DFT results

| formula | symmetry | functional | DOS(EF) [per eV per atom] |
|---|---|---|---|
| Ca2VPt3Si4 | P-4m2, tetragonal | DFT-r2SCAN | 0.47 |
| ZrTi5Al3 | P6_3/mcm, hexagonal | DFT-r2SCAN | 1.02 |